First-principles data

compound & symmetry & case & functional & remark & result \\
\hline
a-Si3N4 with 4.3 NH2/nm² and 4.3 NH/nm² & - & etch step (*N)SiF3 + HF(g) + NH3(g) → *NH + NH3(g) + SiF4(g) (HF breaking the last Si-N back bond, with NH3 as the proton's relay; once the site has reacted with 2 HF; the site also has a dative bond to *NH2), silicon atom with starting bonds of 1.61, 1.61 and 1.63 Å to fluorine and 1.73 and 2.15 Å to nitrogen, losing the 1.73 Å bond, 1.16 nm² simulation cell & r²SCAN+rVV10 & its edge-sharing tetrahedra may be unusually reactive; one patch of a glass that a learned potential made; one site of one small amorphous model; the surface is metastable, as it has a lower form & zero-point correction to the reaction energy (from the separated reactants to the separated products) 0.06 eV \\
silicon dioxide & P3121, no. 152 & α-quartz phase, strained along the (10-10) normal, zero transverse strain & DFT-PBEsol & - & true tensile stress (at 1.2% tensile strain) 0.81 GPa; true tensile stress (at 3% tensile strain) 2.06 GPa; true tensile stress (at 6% tensile strain) 4.90 GPa; true tensile stress (at 7.5% tensile strain) 7.15 GPa; true tensile stress (at 9% tensile strain) 9.55 GPa; true tensile stress (at 12% tensile strain) 15.0 GPa \\
bare Ru(0001) & - & H2O adsorbed on a full inhibitor layer of benzaldehyde (bound by benzaldehyde → C7H5O* + ½ H2; 2.5 per nm²), 1.57 nm² cell, gas at 10 Pa & transition-state theory on r²SCAN+rVV10 & this method missed its lab check on layers' densities and losses; includes a rearrangement of the surface & log10 of the equilibrium fractional coverage by the intact molecule, ignoring reactions (250 °C) -6.3 \\
bare (0001) face of cobalt & - & reaction HfCl4 → HfCl3* + Cl*, supercell area 0.84 nm², p_gas = 10 Pa & transition-state theory on optB88-vdW//r²SCAN+rVV10 & r2SCAN+rVV10 missed its lab check on sticking probabilities & Arrhenius activation energy of the reaction from the adsorbed state (250 °C) 0.10 eV; log10 of the rate constant of the reaction from the adsorbed state in s⁻¹ (250 °C) 11.3; log10 of the reverse rate constant in s⁻¹ (250 °C) 10.9; log10 of the forward rate per site in s⁻¹, ignoring the reverse reaction (250 °C) 4.1 \\
amorphous InGaZnO4 of low density (4.75 g/cm³) & - & In atom (with a share of the trapped electrons; neighbours O at 2.14, 2.17, 2.19 and 2.54 Å; nearest metal Ga at 2.62 Å; 1.91 Å from the defect) at an O vacancy (charge 0; the missing O was bonded to 2 In and 1 Ga; nearest metals Ga at 1.9 Å, In at 1.9 Å, In at 2.4 Å, Zn at 3.3 Å and Zn at 3.4 Å) & DFT-r2SCAN & a learned potential made the glass; the structure isn't a minimum in HSE06 & gain of s electrons in the atom's sphere (relative to the same atom without the defect) 0.15 \\
Ge(100)(2×1) with two H atoms per dimer (one on each Ge) & - & etch step (*Ge)2(*GeH)GeH + HF(g) → (*Ge)2GeHF + *GeH2 (HF breaking the Ge-Ge dimer bond), A_cell = 1.28 nm² & transition-state theory on r²SCAN+rVV10 & this method missed its lab check on barriers & log10 of the rate of crossing the barrier in s⁻¹ (from the gas at 1 Torr, per free site, 25 °C) -16.7; log10 of the rate of crossing the barrier in s⁻¹ (from the gas at 1 Torr, per free site, 250 °C) -8.0; log10 of the rate of crossing the barrier in s⁻¹ (from the gas at 1 Torr, per free site, 600 °C) -3.3; log10 of the rate constant of crossing the barrier in s⁻¹ (from the adsorbed state, 25 °C) -10.7; log10 of the rate constant of crossing the barrier in s⁻¹ (from the adsorbed state, 250 °C) -1.0 \\
bare α-Al2O3(0001) & - & surface Al atom (bonded to 6 O; 0.7 Å below the adsorbate-free surface's top heavy atom) beside reacted SiMeCl3 (split into CH3Cl2Si (on Al and O) and Cl (on Al)), coverage 0.73 per nm² & r²SCAN ΔSCF on r²SCAN+rVV10 geometries & its lab check passed, but had no case like this; other products may be lower & core-level Al 2p3/2 binding-energy shift (relative to the substrate's own line) 0.14 eV; initial-state part of the Al 2p3/2 shift (relative to the substrate's own line) 0.04 eV; final-state (screening) part of the Al 2p3/2 shift (relative to the substrate's own line) 0.10 eV \\
silicon & - & Bi-vacancy pair (BiSi–VSi), M_tot = 2 μ_B at q = +1, M_tot = 1 μ_B at q = 0 & DFT-HSE06 & the spin is unsure; may be a broken-symmetry spin state; such barriers missed their lab check, and real ones can be far lower & Marcus capture barrier (hole capture at charge 0) 0.03 eV \\
surface-bound Al(N(CH3)2)Cl2 on NiAl (110), Al/Ni-terminated & - & - & detailed balance with unit sticking on rev-vdW-DF2 & this method missed its lab check on binding energies & log10 of the desorption rate constant in s⁻¹ (200 °C) -4.3; log10 of the desorption rate constant in s⁻¹ (300 °C) -0.4; log10 of the desorption rate constant in s⁻¹ (400 °C) 2.3 \\
a-TiO2 with an OH site density of 4.1 sites/nm² & - & reaction O-[C6H11]* + HfCl4 → O-HfCl3* + [C6H11]Cl at a full inhibitor layer of 3-hexyne (bound by hexyne + H* → C6H11*; 2.7 per nm²), in-plane cell area 1.46 nm² & HSE06-D3(BJ)//r²SCAN+rVV10 & not checked against measurements; an unconfirmed saddle; one patch of a glass that a learned potential made & transition-state energy (relative to the separated reactants) 0.04 eV; activation barrier (from the adsorbed state) 2.16 eV \\
unsupported (011) nanosheet comprising 8 cationic layers of antipolar Pbca-ZrO2 & - & indices in the a, b, c = 10.1, 5.3, 5.1 Å setting, adsorbate-free & r²SCAN+rVV10 & not checked against measurements & effective coordination number in cation layer 1 (counted from the surface, mean of both faces) 4.7; effective coordination number in cation layer 2 (counted from the surface, mean of both faces) 6.3; effective coordination number in cation layer 3 (counted from the surface, mean of both faces) 6.8; effective coordination number in cation layer 4 (counted from the surface, mean of both faces) 6.8 \\
amorphous Ga-Zn-O with Ga:Zn = 1:2 & - & O atom (bonded to 1 Ga and 3 Zn at 1.86 to 2.10 Å), defect-free, melt-quenched sample 1 & HSE06 on r²SCAN geometries & such values missed their lab check; a learned potential made the glass & quadrupole coupling C_Q of ¹⁷O -1.79 MHz \\
amorphous In2O3 & - & In atom (bonded to 6 O; 3.72 Å from the defect) at an O vacancy holding one H (charge +1; as H on metal; the missing O was bonded to 4 In; nearest metals In at 1.9 Å, In at 2.2 Å, In at 2.3 Å, In at 2.5 Å and In at 3.7 Å) & DFT-r2SCAN & not checked against measurements; a learned potential made the glass; without the cell's charged background, about 0.2 eV higher per unit of positive charge; with the core hole its sign may differ & initial-state In 1s binding-energy shift (relative to its element's mean in the defect-free film) 0.33 eV; initial-state In 1s binding-energy shift (relative to the same atom without the defect) 0.05 eV \\
hexagonal La2O3 & P-3m1 & Sc on La's site, in its lowest form at each charge & DFT-r2SCAN & not checked against measurements & relaxation volume (charge -1, Fermi level at the valence band top) -4.0 Å³; relaxation volume (charge -1, Fermi level at the conduction band bottom) -4.3 Å³ \\
single gas-phase pair of neutral Ga and Ta atoms & - & lowest state found, positive when the dipole vector (− to +) points toward Ta & scalar-relativistic r²SCAN & - & dipole moment (1.4 Å apart) 2.74 D; dipole moment (1.5 Å apart) 2.56 D; dipole moment (1.6 Å apart) 2.30 D; dipole moment (1.8 Å apart) 1.78 D; dipole moment (2 Å apart) 2.07 D; dipole moment (2.2 Å apart) 1.59 D \\
gallium(III) nitride & - & P replacing N (PN), q = 0, C3v & DFT-r2SCAN & - & mean distance from P to 4 Ga neighbours (for the defect's P) 2.200 Å; net spin moment 0 μB \\